At the transition-state theory on rev-vdW-DF2//r2SCAN+rVV10 level, the reaction Si(nBu)(OH)3 → C4H11O3Si* + H* (by O-H scission; Si(nBu)(OH)3 = butyltrihydroxysilane) on bare molybdenum(110) (10 Pa gas pressure, 1.12 nm² cell) (remark: this method missed its lab check on sticking probabilities; with estimated vibrations) shows a common logarithm of the net per-site reaction rate in s⁻¹ at 150 °C, competition from other reactions ignored of 4.3, a common logarithm of the net per-site reaction rate in s⁻¹ at 250 °C, competition from other reactions ignored of 4.3, a common logarithm of the net per-site reaction rate in s⁻¹ at 350 °C, competition from other reactions ignored of 4.3 and a common logarithm of the net per-site reaction rate in s⁻¹ at 450 °C, competition from other reactions ignored of 4.2.
According to PBEsol ΔSCF on HSE06 geometries, a C atom (bonded to 3 Si at 1.78 to 1.79 Å; 2.1 Å from the defect's centre; 6.0 Å into the 4H-SiC from the interface at the C face (000-1) of 4H-SiC) at a Si vacancy (charge -3; spin moment 1 μB; 3.9 Å into the 4H-SiC from the interface at the C face (000-1) of 4H-SiC) in a stack of model 4 of SiO2 on polar 4H-SiC surfaces (remark: atoms' shifts narrowly missed their lab check; one small model of the interface) has an initial-state contribution to the C 1s core-level shift relative to the mean line position inside defect-free 4H-SiC of -2.48 eV and a screening term in ΔE_B(C 1s), with the mean line inside the defect-free 4H-SiC taken as zero of -0.25 eV.
According to r2SCAN+rVV10, one Ne atom in a-Si:H (10% H, H12Si108 cell) (bottleneck of one simulation cell, 9-membered Si ring, centred 2.25 Å from the closest atom of the pristine glass, closest contact Ne···Si 2.47 Å) (remark: a learned potential made the glass) has a length of the diffusive jump over the energy barrier of 4.4 angstrom, a maximum displacement of any glass atom between the initial and final states of the hop of 0.5 angstrom, a single-jump E_a from the less stable side (coarser settings) of 0.17 eV and a saddle-point energy of that single hop relative to its lower-energy endpoint (lower-precision settings) of 2.69 eV.
According to r2SCAN meta-GGA, O interstitial in an amorphous In-Zn mixed oxide (In:Zn = 1:5 by moles of metal) (charge -2, as an oxide ion, with O bonded to Zn at 1.92 Å, Zn at 1.93 Å, In at 2.12 Å, Zn at 2.32 Å) (remark: a learned potential made the glass) has an ω_max of the defect (harmonic, host fixed) of 594 1/cm and a Bader effective charge of that O of -1.29 e.
According to ωB97X-D3(BJ), gaseous SiCl2I2⁻ (doublet, anion of: dichlorodiiodosilane) has a Si Hirshfeld charge of 0.12 e, a Hirshfeld charge q(Cl) per atom of -0.22 e, a Hirshfeld charge q(I) per atom of -0.34 e, a net Hirshfeld spin population at the Si site of 0.37, an integrated spin density on each Cl atom (Hirshfeld partitioning) of 0.04 and an integrated spin density on each I atom (Hirshfeld partitioning) of 0.28.
At the ωB97M-V with measured sublimation enthalpies and rev-vdW-DF2's formation energy of the solid level, the reaction 6 Al(N(CH3)2)3(g) + 1/2 [ScCl3]2(g) → Al3Sc(s) + 3 AlCl(g) + 18 CH3NCH2(g) + 9 H2(g) (remark: this method missed its lab check) shows a ΔH_298K for the reaction of 29.69 eV.
According to CCSD(T)//ωB97X-D3(BJ), the gas-phase dissociative ionization e⁻ + C2H2 → CH⁺ + CH + 2 e⁻ (parent molecule: acetylene) has a thermochemical threshold E_th(0 K) of 20.36 eV.
According to RPBE, Ir_1 on clean NiAl(110) (remark: the same calculation in r2SCAN+rVV10 missed its lab check on barriers) has a lowest-barrier direction's hop activation energy of 0.609 eV.
At the ωB97M-V//ωB97X-D3(BJ) level, the MoO2Br···CH3Br product complex formed by gas-phase abstraction from MoO2Br2 by CH3 (doublet state) (remark: not checked against measurements) shows a H(298 K) − ΣH(free reactants, 298 K) of -32.1 kJ/mol.
At the harmonic transition-state theory on RPBE//rev-vdW-DF2 level, the reaction AlH(CH3)2I* + TaI4* → Al(CH3)2I* + TaHI4* on Al-terminated Al3Ta(110) (remark: close to its periodic image, so may depend on the cell's size; only an estimate, as no saddle converged; further bonds break past the saddle) shows a log10 k_fwd (s⁻¹ per site, unit coverages) at 200 °C of -5.5, a log10 k_fwd (s⁻¹ per site, unit coverages) at 300 °C of -2.3, a log10 k_fwd (s⁻¹ per site, unit coverages) at 400 °C of 0.0 and a log10 of the reverse rate coefficient in s⁻¹ per surface site at 300 °C, for unit coverages of the reacting species of -0.3.
At the PBEsol ΔSCF on r2SCAN+rVV10 geometries level, an N atom (bonded to 2 C and Si) of intact adsorbed SiMe3(NMe2) on Ir(111) with one fcc-bound O atom per four top-layer Ir atoms (2×2 periodicity) (surface concentration Γ = 0.98 nm⁻²) (remark: not checked against measurements; at best metastable, as a reacted form is lower) shows a N 1s core-level shift vs. N bound to 2 C and Si in gas-phase DMATMS after adding the work function of the adsorbate-free surface of 0.09 eV.
According to PBEsol ΔSCF on r2SCAN+rVV10 geometries, a Ru atom (in O3Ru; bonded to 3 O, and to Ge of the surface) of reacted RuO4 (split into O3Ru (on Ge and Si) and O (on Si)) on H/Si0.5Ge0.5(100)-(2×1) with two H per dimer, one on each atom (surface concentration Γ = 0.82 nm⁻²) (remark: its lab check passed, but had no case like this; one random arrangement of the alloy; its calibration, in a metal, may not carry over; other products may be lower; less sure, as electrons probably drifted into a level that the hole pulls down; less sure for a transition metal in a compound) has a Ru 3d5/2 binding energy (referenced to the vacuum level of the adsorbate-free surface, calibrated to one measured line) of 287.34 eV.